First-principles data

formula & case & method & remark & C44 [GPa] & C55 [GPa] & C66 [GPa] \\
\hline
polar o-Hf₀.₅Zr₀.₅O₂ with 3.12% of the cations replaced by Co and 1.56% of the O sites left vacant as compensation & σ = 0, Zr₁₆Hf₁₅CoO₆₃ SQS (one configuration), monodomain, direction 1 = longest axis, direction 3 = +P defined from the fluorite structure & r²SCAN+rVV10 & not checked against measurements & 86 & 85 & 122 \\
polar o-Hf₀.₅Zr₀.₅O₂ with 12.5% of the cations replaced by Gd and 3.12% of the O sites left vacant as compensation & σ = 0, Hf₁₄Zr₁₄Gd₄O₆₂ SQS (one configuration), monodomain, direction 1 = longest axis, direction 3 = +P defined from the fluorite structure & LDA & not checked against measurements & 70 & 67 & 97 \\